[DFT-r2SCAN] monoclinic (P21/c) HfO2 with La on 6.25% of the cation sites and H on 3.12% of the anion sites, stress-free, one quasi-random Hf30La2O62H2 cell (remark: not checked against measurements): mean optical permittivity = 4.57